DFT results

According to DFT (r2SCAN), a neutral tellurium-on-scandium antisite (TeSc) (site 2 of 2) in Sc3Te4 in Cmmm, no. 65 (supercell of 28 atoms) has a mean outward shift of the defect site's first shell of neighbours of 0.171 Å and a largest shift of a host atom of 1.347 Å.
According to vdW-DF2, an InAlPSb(11-20) slab in P3m1, no. 156 (8.5 Å thick film) has an ionization energy of 5.19 eV.
According to vdW-DF3-opt2, a CaZn2Bi2(10-11) slab in P-3m1, no. 164 (10.4 Å thick film) (remark: doubtful: it includes the strain energy of another functional's geometry) has a surface energy of 0.36 J/m².
At the DFT (r2SCAN) level, ScGeSb in P4/nmm, no. 129 shows a volume of 21.5 Å³ per atom.
At the HISS level, a (100)-oriented film of Sr2Ni3 (about 8 Å thick, with europium in place of the outermost strontium) shows a spin polarisation near the Fermi level of 29.14 % and a largest spin moment on one atom of 6.988 μB.
According to hybrid DFT (HSE06), the neutral selenium vacancy (VSe) (6-fold site) in BaCaZnSe3 in Cmcm, no. 63 (36-atom supercell, elemental reference states) (remark: doubtful: it includes the strain energy of another functional's geometry) has a formation energy of 3.88 eV.
At the PET-MAD-S 1.6 (machine-learned potential) level, Mg6BiSbN in F-43m, no. 216 shows a formation energy of -0.44 eV per atom.
At the DFT (LDA) level, CsRbBr2F2 in I4mm (remark: doubtful: it includes the strain energy of another functional's geometry) shows a formation energy of -2.05 eV per atom.